DFT results

With LDA, we obtain for tetragonal Fe2Co2Pd (space group I4mm, no. 107) a net magnetic moment of 1.75 μB per atom.

With PBE0@PBE, we obtain for hexagonal ordered In0.5Ga0.5Se (space group P6_3mc, no. 186) a computed smallest direct gap of 1.765 eV.

Calculations on white tin (Sn) (-2% biaxial strain in the (001) plane) with PW91 (remark: without LO-TO splitting) yield a highest zone-center phonon frequency of 142 cm⁻¹. Experiment gives unstrained Sn (β-Sn, I41/amd) a highest zone-centre phonon of 132.5 cm⁻¹ (Γ5 mode, neutron scattering).

Calculations on a two-dimensional crystal of GaTe with PBEsol+SOC yield an electron affinity of 3.81 eV.

Calculations on orthorhombic WMo2VS8 (space group Imm2, no. 44) (-2.4% biaxial strain in the (010) plane) with rev-vdW-DF2 yield a density of states within about 0.4 eV of the Fermi level of 0.289 states/eV per atom, an energy relative to the unstrained cell of 18.02 meV/atom and a mean in-plane stress, positive in tension of -6.994 GPa.

With PBE+D3(BJ), we obtain for a two-dimensional crystal of Sr2CuO2I2 (+0.5% biaxial strain in its plane) (remark: doubtful) a density of states within about 0.2 eV of the Fermi level of 0.143 states/eV per atom.

Calculations on HfVO4 (space group Pc) with PBE yield a net magnetic moment of 0.17 μB per atom.

With rigid-ion Morse (force field), we obtain for rhombohedral ordered MgGe0.5Si0.5O3 (space group R3, no. 146) (remark: without LO-TO splitting) a highest zone-center phonon frequency of 892 cm⁻¹.